Calculated properties

B2GP-PLYP-D3(BJ)//ωB97X-D3(BJ) run on the gas-phase dissociative electron attachment e⁻ + IrOF → IrO + F⁻ (remark: not checked against measurements; a ground state's spin is unsure) finished: 0 K thermochemical threshold energy = 2.00 eV
B2GP-PLYP-D3(BJ)//ωB97X-D3(BJ) run on dissociative electron attachment to gas-phase CuHCl yielding CuCl⁻ + H (remark: not checked against measurements) finished: 0 K thermochemical threshold energy = -0.49 eV
CCSD(T)//ωB97X-D3(BJ) run on gas-phase dissociative ionization e⁻ + Zr(NMe2)(OH)2 → Zr(OH)2⁺ + NMe2 + 2 e⁻ (remark: not checked against measurements) finished: 0 K thermochemical threshold energy = 10.33 eV
r2SCAN-D4//ωB97X-D3(BJ) run on gas-phase dissociative electron attachment e⁻ + Si(OH)(OMe)2 → Si(OH)(OMe) + OCH3⁻ (remark: not checked against measurements) finished: 0 K thermochemical threshold energy = 1.52 eV
ωB97M-V//ωB97X-D3(BJ) run on gas-phase dissociative electron attachment e⁻ + InMe2(tBu) → InMe2 + tBu⁻ (remark: not checked against measurements) finished: 0 K thermochemical threshold energy = 2.35 eV
B2GP-PLYP-D3(BJ)//ωB97X-D3(BJ) run on gas-phase ion-pair formation e⁻ + SiCl4(PMe3) → SiCl3(PMe3)⁺ + Cl⁻ + e⁻ (remark: not checked against measurements) finished: 0 K thermochemical threshold energy = 5.37 eV
r2SCAN-D4//ωB97X-D3(BJ) run on dissociative electron attachment to gas-phase CaI2 yielding CaI⁻ + I (remark: not checked against measurements) finished: 0 K thermochemical threshold energy = 2.57 eV
PBE0-D3(BJ)//ωB97X-D3(BJ) run on gas-phase dissociative electron attachment e⁻ + SiCl3(NMe2) → SiCl2(NMe2)⁻ + Cl (remark: not checked against measurements) finished: 0 K thermochemical threshold energy = 2.47 eV
B2GP-PLYP-D3(BJ)//ωB97X-D3(BJ) run on dissociative electron attachment to gas-phase IrOI yielding IrI⁻ + O (remark: not checked against measurements; a ground state's spin is unsure) finished: 0 K thermochemical threshold energy = 3.14 eV
B2GP-PLYP-D3(BJ)//ωB97X-D3(BJ) run on F⁺ fragment ion production via e⁻ + BiOF → BiO + F⁺ + 2e⁻ in the gas phase (remark: not checked against measurements) finished: 0 K thermochemical threshold energy = 21.24 eV
PBE0-D3(BJ)//ωB97X-D3(BJ) run on gas-phase dissociative electron attachment e⁻ + Sn(tBu) → Sn⁻ + tBu (remark: not checked against measurements) finished: 0 K thermochemical threshold energy = 0.43 eV
PBE0-D3(BJ)//ωB97X-D3(BJ) run on the gas-phase ion-pair formation e⁻ + NbCl5(PH3) → NbCl5⁻ + PH3⁺ + e⁻ (remark: not checked against measurements) finished: 0 K thermochemical threshold energy = 7.19 eV
B2GP-PLYP-D3(BJ)//ωB97X-D3(BJ) run on the gas-phase dissociative electron attachment e⁻ + EtSH → CH2SH + CH3⁻, parent molecule: ethanethiol (remark: not checked against measurements) finished: 0 K thermochemical threshold energy = 3.50 eV
PBE0-D3(BJ)//ωB97X-D3(BJ) run on gas-phase reaction e + In(AsH3) → In⁺ + AsH3 + 2e (remark: not checked against measurements) finished: 0 K thermochemical threshold energy = 5.93 eV
B2GP-PLYP-D3(BJ)//ωB97X-D3(BJ) run on dissociative (e,2e) reaction of gas-phase ReBr yielding Re⁺ and atomic Br (remark: not checked against measurements; a ground state's spin is unsure) finished: 0 K thermochemical threshold energy = 10.35 eV
PBE0-D3(BJ)//ωB97X-D3(BJ) run on electron-attachment-induced OH loss from gas-phase CF3COOH giving CF3CO⁻, parent molecule: trifluoroacetic acid (remark: not checked against measurements) finished: 0 K thermochemical threshold energy = 3.26 eV